Calculated properties

crystal  system  theory  remark  result
α-cristobalite SiO₂(101) with a single-silanol density of 4.9 nm⁻²  band of the rock of CH3 bonded to Si (the highest in wavenumber of 3 such; 3 modes per cell) at the reacting site after the step Hf-O-H* + SiMe3(NMe2) → Hf-O-SiMe3* + HNMe2 (earlier: HfCl4 binds at O-H and loses Cl as HCl, then H2O replaces the grafted group's Cl with OH, releasing HCl (three times)), 1.6 nm² cell  r2SCAN+rVV10  not checked against measurements; the product may have lower forms  IR intensity per cell from the dynamic dipole normal to the surface 110 km/mol
H-terminated Si(100)-(2×1) (one H per dimer atom)  band of the C-C stretch of CH bonded to two C (mixed with the Si-C stretch of C bonded to two C and Si; bend of CH bonded to two C; the 4th highest in wavenumber of 4 such; one mode per cell) at the reacting site after the step Si-H* + SiPh(OMe)3 → Si-SiPh(OMe)2* + MeOH, 1.2 nm² cell  PBEsol  not checked against measurements; the product may have lower forms; rough, from few k-points  IR intensity per cell summed over both in-plane directions 49 km/mol